crystal; system; method; remark; energy of the heaped or upright form less the flat-lying form [eV]
cluster of 5 Re atoms on W(110); adsorption only, no surface reaction; r²SCAN+rVV10; "this method missed its lab check; the program warned about an electronic state"; 1.36